formula & method & GB resistance-area product (RA) [fΩ m²] \\
\hline
Σ3 twist (110) grain boundary in Cu, second form, with its roomy atom taken out, in a 2-fold cell & LDA (CP2K, on a learned potential's structure) & 0.1845 \\